Calculated properties

(0001) facet of LaF3, top La atom (originally bonded to 9 F) carrying 1 N2H4, cell area 1.33 nm² by r2SCAN+rVV10 → La Bader charge 2.37 e, net Bader charge of all ligands 0.07 e, displacement of the La atom away from the surface 0.05 Å, length of the shortest bond between La and a surface atom 2.41 Å, remaining surface coordination of the La atom, ligands excluded 9